With r2SCAN+rVV10, we obtain for the reaction SiMe3(NMe2) → SiMe3* + NMe2* (dissociative adsorption) on pristine Au(111) surface (A = 1.16 nm² per surface cell) a zero-point correction to the activation barrier (from the adsorbed state) of -0.04 eV, a zero-point correction to the transition-state energy (relative to the separated reactants) of -0.05 eV and a zero-point correction to the adsorption energy before reaction of -0.01 eV.
Calculations on the reaction O-H* + SiH2I2 → O-SiH2I* + HI (first ligand exchange) on amorphous SiO₂ surface bearing 4.1 OH groups per nm² (A = 1.45 nm² per surface cell) with r2SCAN+rVV10 (remark: one patch of a glass that a learned potential made) yield a zero-point correction to the activation barrier (from the adsorbed state) of -0.01 eV, a zero-point correction to the transition-state energy (relative to the separated reactants) of 0.00 eV, a zero-point correction to the adsorption energy before reaction of 0.01 eV and a zero-point correction to the reaction energy (from the separated reactants to the separated products) of -0.13 eV.